Q: What does r2SCAN give for a Zn atom (bonded to 4 O; 3.76 Å from the defect) at an O vacancy holding one H (charge -1; as H on metal; the missing O was bonded to 3 In and 1 Ga; nearest metals Ga at 2.0 Å, Ga at 2.2 Å, In at 2.3 Å, In at 2.3 Å and In at 2.9 Å) in a-InGaZnO4 (remark: such values missed their lab check; a learned potential made the glass; metals trap two of the electrons, and in HSE06 such forms are almost never as stable as charge +1; includes a lasting rearrangement of the glass)?
A: The quadrupole coupling C_Q of ⁶⁷Zn is -10.8 MHz and the field-gradient asymmetry η is 0.68.